DFT results

MoO2Br2* → MoO2Br* + Br* on Mo(110) precovered with 5.3 Br/nm², 1.12 nm² cell by harmonic transition-state theory on optB88-vdW//rev-vdW-DF2 (remark: the same calculation in rev-vdW-DF2 missed its lab check on clean surfaces' barriers; the layer rearranges into a higher form than its reference, and a lower one may exist; the barrier may be too high, as the path starts above the reactants' lowest state; may be too fast, as any rise to the separated fragments isn't counted) => log₁₀ of the forward rate constant kf (s⁻¹) at 200 °C 7.8, log₁₀ of the forward rate constant kf (s⁻¹) at 300 °C 8.6, log₁₀ of the forward rate constant kf (s⁻¹) at 400 °C 9.2
surface reaction CH2C(CH)CH2(ads) + O(ads) → CH2C(C)CH2(ads) + OH(ads) on Ru(10-15) by harmonic transition-state theory on RPBE//rev-vdW-DF2 => log10 of the forward rate coefficient in s⁻¹ per surface site at 200 °C, for unit coverages of the reactants -4.0, log10 of the forward rate coefficient in s⁻¹ per surface site at 300 °C, for unit coverages of the reactants -1.0, log10 of the forward rate coefficient in s⁻¹ per surface site at 400 °C, for unit coverages of the reactants 1.1, log10 of the reverse rate constant in s⁻¹ at 300 °C, per site at unit coverages -4.6